Simulation summary

formula, symmetry, case, functional, remark, result
Mn2CoSi, "F-43m, cubic", -, PBEsol+DMFT, -, long-time d-shell moment in the paramagnet (maximum over sites) 3.058 μB; maximum instantaneous local moment of a d shell 3.324 μB
CoNiPt6, "I4/mmm, tetragonal", -, PBEsol+DMFT, -, long-time d-shell moment in the paramagnet (maximum over sites) 1.725 μB; maximum instantaneous local moment of a d shell 1.988 μB; QP mass enhancement 2.354
Mn2Sn, "P-62m, hexagonal", -, PBEsol+DMFT, -, long-time d-shell moment in the paramagnet (maximum over sites) 3.246 μB; maximum instantaneous local moment of a d shell 3.452 μB
Ti8Fe6IrRh, I4/mmm, -, PBEsol+DMFT, -, long-time d-shell moment in the paramagnet (maximum over sites) 0.403 μB; maximum instantaneous local moment of a d shell 1.728 μB; QP mass enhancement 1.432
Ru2IrCo3Ni2, Pmmm, -0.75% biaxial strain in the (001) plane, PBEsol+DMFT, -, long-time d-shell moment in the paramagnet (maximum over sites) 0.834 μB; maximum instantaneous local moment of a d shell 1.636 μB; QP mass enhancement 1.844
Fe2Cu3Ge, P63/mmc, -, PBEsol+DMFT, -, long-time d-shell moment in the paramagnet (maximum over sites) 2.407 μB; maximum instantaneous local moment of a d shell 2.655 μB
211 MAX phase Nb2AlC, -, uniaxial strain ∥ [11-20]: +3.6%, PBEsol+DMFT, -, long-time d-shell moment in the paramagnet (maximum over sites) 0.089 μB; maximum instantaneous local moment of a d shell 1.698 μB; QP mass enhancement 1.081
spinel ZnTi2O4, -, -, PBEsol+DMFT, -, long-time d-shell moment in the paramagnet (maximum over sites) 0.375 μB; maximum instantaneous local moment of a d shell 1.346 μB; QP mass enhancement 1.680
Sc3Ag3VSe8, R-3m, -, PBEsol+DMFT, -, long-time d-shell moment in the paramagnet (maximum over sites) 1.569 μB; maximum instantaneous local moment of a d shell 2.173 μB; QP mass enhancement 2.446
MnCoPd2Ni8, "I4mm, tetragonal", -, PBEsol+DMFT, -, long-time d-shell moment in the paramagnet (maximum over sites) 3.706 μB; maximum instantaneous local moment of a d shell 3.840 μB
HfWMn4, F-43m, +4.5% uniaxial strain along [111], PBEsol+DMFT, -, long-time d-shell moment in the paramagnet (maximum over sites) 0.855 μB; maximum instantaneous local moment of a d shell 2.196 μB; QP mass enhancement 1.692
Hf2FeCo6, "C2/m, monoclinic", +3% biaxial strain parallel to (010), PBEsol+DMFT, -, long-time d-shell moment in the paramagnet (maximum over sites) 1.308 μB; maximum instantaneous local moment of a d shell 2.094 μB; QP mass enhancement 2.059
HfFeIr2Co2Al2, "P-4m2, tetragonal", -, PBEsol+DMFT, -, long-time d-shell moment in the paramagnet (maximum over sites) 2.602 μB; maximum instantaneous local moment of a d shell 2.797 μB
BaCoGa6, P4/mmm, -, PBEsol+DMFT, -, long-time d-shell moment in the paramagnet (maximum over sites) 0.279 μB; maximum instantaneous local moment of a d shell 1.375 μB; QP mass enhancement 1.252
TiTaNiAl5, "P4/mmm, tetragonal", -, PBEsol+DMFT, -, long-time d-shell moment in the paramagnet (maximum over sites) 0.405 μB; maximum instantaneous local moment of a d shell 1.691 μB; QP mass enhancement 1.363
Ti3CrTe6, "R-3, rhombohedral", -, PBEsol+DMFT, -, long-time d-shell moment in the paramagnet (maximum over sites) 4.081 μB; maximum instantaneous local moment of a d shell 4.204 μB
MoVTe4, "P-3m1, trigonal", +2% biaxial strain parallel to (0001), PBEsol+DMFT, -, long-time d-shell moment in the paramagnet (maximum over sites) 0.844 μB; maximum instantaneous local moment of a d shell 2.035 μB; QP mass enhancement 1.827
V4GaC2As, P-6m2, -, PBEsol+DMFT, -, long-time d-shell moment in the paramagnet (maximum over sites) 0.130 μB; maximum instantaneous local moment of a d shell 1.791 μB; QP mass enhancement 1.199
cubic perovskite SrNbO3, Pm-3m, +1.6% biaxial strain in the (111) plane, PBEsol+DMFT, -, long-time d-shell moment in the paramagnet (maximum over sites) 0.189 μB; maximum instantaneous local moment of a d shell 1.494 μB; QP mass enhancement 1.220
TaMn2Ga, "Fm-3m, cubic", -, PBEsol+DMFT, -, long-time d-shell moment in the paramagnet (maximum over sites) 1.349 μB; maximum instantaneous local moment of a d shell 2.361 μB; QP mass enhancement 2.650
NbCo4Al3, P4/mmm, -, PBEsol+DMFT, -, long-time d-shell moment in the paramagnet (maximum over sites) 0.136 μB; maximum instantaneous local moment of a d shell 1.727 μB; QP mass enhancement 1.342
MgHgMn2Te4, "R3m, rhombohedral", -, PBEsol+DMFT, not the ground state, long-time d-shell moment in the paramagnet (maximum over sites) 4.833 μB; maximum instantaneous local moment of a d shell 4.851 μB
Ti3Ta2AlC2, "P3m1, trigonal", fixed Zr3Ta2AlC2 cell, PBEsol+DMFT, -, long-time d-shell moment in the paramagnet (maximum over sites) 0.474 μB; maximum instantaneous local moment of a d shell 1.734 μB; QP mass enhancement 1.226
Co3Ni2AgIn2, "R3m, rhombohedral", fixed Pd3Ni2AgIn2 cell, PBEsol+DMFT, -, long-time d-shell moment in the paramagnet (maximum over sites) 1.401 μB; maximum instantaneous local moment of a d shell 1.761 μB; QP mass enhancement 4.701
Mo3Co3Al2, R32, -, PBEsol+DMFT, -, long-time d-shell moment in the paramagnet (maximum over sites) 0.191 μB; maximum instantaneous local moment of a d shell 1.762 μB; QP mass enhancement 1.299
Cr4WC4N, "R-3m, rhombohedral", -, PBEsol+DMFT, -, long-time d-shell moment in the paramagnet (maximum over sites) 1.962 μB; maximum instantaneous local moment of a d shell 2.595 μB
MnPd2Ag, P4/mmm, at 16 GPa, PBEsol+DMFT, -, long-time d-shell moment in the paramagnet (maximum over sites) 3.979 μB; maximum instantaneous local moment of a d shell 4.068 μB
HfMoPtS6, P3m1, -, PBEsol+DMFT, -, long-time d-shell moment in the paramagnet (maximum over sites) 0.302 μB; maximum instantaneous local moment of a d shell 1.874 μB; QP mass enhancement 1.290
Ta2MoSe4Te2, "P3m1, trigonal", +3% biaxial strain parallel to (0001), PBEsol+DMFT, -, long-time d-shell moment in the paramagnet (maximum over sites) 0.080 μB; maximum instantaneous local moment of a d shell 1.794 μB; QP mass enhancement 1.020
VTe3, "Cmcm, orthorhombic", 1 GPa, PBEsol+DMFT, -, long-time d-shell moment in the paramagnet (maximum over sites) 0.277 μB; maximum instantaneous local moment of a d shell 1.940 μB; QP mass enhancement 1.211
Ti3InN, "Pm-3m, cubic", -2.4% biaxial strain parallel to (111), PBEsol+DMFT, -, long-time d-shell moment in the paramagnet (maximum over sites) 0.240 μB; maximum instantaneous local moment of a d shell 1.618 μB; QP mass enhancement 1.309
NbAl8, "I4/mmm, tetragonal", -, PBEsol+DMFT, -, long-time d-shell moment in the paramagnet (maximum over sites) 0.213 μB; maximum instantaneous local moment of a d shell 1.757 μB; QP mass enhancement 1.069